{"compound": "Al2CNb3", "space_group": "P4132", "system": "Tl substitutional on Al, 1 in 8", "method": "DFT (LDA)", "calculated energy of the lowest unoccupied state relative to the highest occupied state [eV]": 0.000}
{"compound": "In6N2P3Sb", "space_group": "Pm", "system": "Te substituting for P (site 2 of 3), 1 in 6", "method": "DFT (r2SCAN)", "substitution energy [eV]": 0.32}
{"compound": "W2TiVO8", "space_group": "P2/m", "system": "neutral O vacancy (next to 2 V and 1 W), 24-atom cell", "method": "HSE12s", "remark": "not the ground state; doubtful: the run may have ended in a false, metastable or unconverged electronic or spin state", "total magnetization of the cell [μB]": 6.5, "maximum site-projected spin moment [μB]": 2.007}
{"compound": "MoSi", "space_group": "P4/nmm", "system": "neutral Mo vacancy, 32-atom cell, Mo-rich", "method": "DFT (PBEsol)", "E_form [eV]": 3.50}
{"compound": "SiGe", "space_group": "P-4m2", "system": "Sb substituting for Ge (next to 4 Si), 1 in 32", "method": "DFT (PBEsol)", "remark": "doubtful", "substitution energy [eV]": 0.81}
{"compound": "PtCu2", "space_group": "P-3m1", "system": "(10-10) surface, 11.6 Å film", "method": "DFT (r2SCAN)", "vacuum work function [eV]": 4.97}
{"compound": "Al2NiRh", "system": "(110)-oriented film, about 12 Å thick", "method": "DFT (r2SCAN)", "electronic DOS in a window of about ±0.2 eV centered on the Fermi energy [states/eV per atom]": 0.488}
{"compound": "CGe5Si8Sn2", "space_group": "Pm", "method": "DFT (PBEsol)", "electronic DOS in a window of about ±0.4 eV centered on the Fermi energy [states/eV per atom]": 0.140, "mixing energy relative to Si4C3Sn and Si4Ge3Sn in the R3m structure [meV/atom]": 107.1}
{"compound": "Nb6CoRh", "space_group": "Pm-3", "method": "LAK", "V/N [Å³ per atom]": 17.3}
{"compound": "Hf5NbRh4", "space_group": "P4/mmm", "system": "(110) face, 7.0 Å film", "method": "vdW-DF2", "vacuum work function [eV]": 4.41}
{"compound": "Fe5Ir4", "space_group": "I4/mmm", "system": "(100) face, 7.8 Å film", "method": "optPBE-vdW", "vacuum work function [eV]": 4.78}
{"compound": "Mo2Sb3", "space_group": "C2/m", "method": "DFT (PBEsol)", "softest optical mode frequency at q = 0 (negative if unstable) [1/cm]": 78.88}
{"compound": "NbRu4Y3", "space_group": "P4/mmm", "method": "PET-OMat-S (machine-learned potential)", "C44 [GPa]": 40.21, "VRH Poisson's ratio": 0.314, "longitudinal sound velocity vl (polycrystalline) [km/s]": 4.919, "transverse elastic wave velocity in the polycrystal [km/s]": 2.563, "ΘD (elastic) [K]": 321.4}
{"compound": "AgITe", "space_group": "C2/m", "system": "(010) face, 4.2 Å film", "method": "hybrid DFT (HSE06)", "electron affinity (EA) [eV]": 4.93}
{"compound": "La2AuGe", "space_group": "Fm-3m", "system": "(110) surface, 7.9 Å film", "method": "HISS+SOC", "vacuum work function [eV]": 3.17}
{"compound": "Ni6SiS2", "space_group": "I4mm", "method": "HISS", "calculated energy band gap [eV]": 0.00}
{"compound": "Co3IrNi", "space_group": "R3m", "system": "(11-20) face, 5.1 Å film", "method": "BEEF-vdW", "net magnetization [μ_B/atom]": 1.28}
{"compound": "BaRh2Zn", "space_group": "R-3m", "system": "(11-20) surface, 6.6 Å film", "method": "hybrid DFT (HSE06)", "calculated energy band gap [eV]": 0.00}
{"compound": "O4WZr", "space_group": "I41/amd", "system": "neutral Zr on the W site, 24-atom cell", "method": "r2SCAN-L", "electronic DOS in a window of about ±0.4 eV centered on the Fermi energy [states/eV per atom]": 0.526}
{"compound": "Ag2GaPdY4", "space_group": "R-3m", "system": "(10-10) face, 5.8 Å film", "method": "DFT (PBEsol)", "vacuum work function [eV]": 3.31}
{"compound": "HfWN", "space_group": "P3m1", "system": "(11-20) surface, 7.8 Å film", "method": "HSE12s+SOC", "electronic DOS in a window of about ±0.2 eV centered on the Fermi energy [states/eV per atom]": 0.410}
{"compound": "orthorhombic SnTi3", "system": "(110) face, 5.0 Å film", "method": "DFT (PBEsol)", "vacuum work function [eV]": 4.48}
{"compound": "Cu7Rh", "space_group": "Fm-3m", "system": "neutral Rh on the Cu site (next to 12 Cu), 32-atom cell, Rh-rich", "method": "DFT (PBEsol)", "E_form [eV]": 0.58}
{"compound": "In2O7Ti2", "space_group": "C2/m", "system": "(110) face, 5.2 Å film", "method": "DFT (r2SCAN)", "electron affinity (EA) [eV]": 4.04}
{"compound": "stannite-type CdCu2SiTe4", "system": "Mn substitutional on Cu, 1 in 8", "method": "DFT (PBEsol)", "substitution energy [eV]": 1.05}
{"compound": "Mo4Nb", "space_group": "I4/m", "system": "(110) face, 15.0 Å film", "method": "DFT (r2SCAN)", "mean nearest-neighbor separation [Å]": 2.657, "vertical distance between the film's topmost and bottommost nuclei [Å]": 13.70, "shortest interatomic contact [Å]": 2.486}
{"compound": "GaTiZn", "space_group": "P-6m2", "system": "(11-20) face, 4.2 Å film", "method": "DFT (r2SCAN)", "electronic DOS in a window of about ±0.2 eV centered on the Fermi energy [states/eV per atom]": 1.179}
{"compound": "Ir5RhSn8", "space_group": "P1", "method": "SevenNet-0 (machine-learned potential)", "compression modulus [GPa]": 121}
{"compound": "Co2Ag2Cu3", "space_group": "C2/m", "system": "(100) surface, 8.5 Å film", "method": "optPBE-vdW", "vacuum work function [eV]": 4.49}
{"compound": "dihafnium nitride", "space_group": "Pnnm", "system": "neutral N-site vacancy, 24-atom cell", "method": "DFT (PBEsol)", "electronic DOS in a window of about ±0.4 eV centered on the Fermi energy [states/eV per atom]": 0.532}
{"compound": "vanadium diselenide", "space_group": "Cmce", "method": "DFT (LDA)", "electronic DOS in a window of about ±0.4 eV centered on the Fermi energy [states/eV per atom]": 0.606, "DOS spin polarization near EF [%]": -16.87, "maximum site-projected spin moment [μB]": 0.800}
{"compound": "CuNb2Si2", "space_group": "Immm", "system": "(100) face, 3.7 Å film", "method": "DFT (r2SCAN)", "mean nearest-neighbor separation [Å]": 2.441, "vertical distance between the film's topmost and bottommost nuclei [Å]": 2.097, "shortest interatomic contact [Å]": 2.369}